DFT results

With DFT-r2SCAN, we obtain for a dilute Cu solute in FeAl (P4/mmm) (remark: it replaces Fe) an E_sol at the solubility limit of -0.07 eV and a ΔV on adding the solute of 0.1 Å³ per solute atom.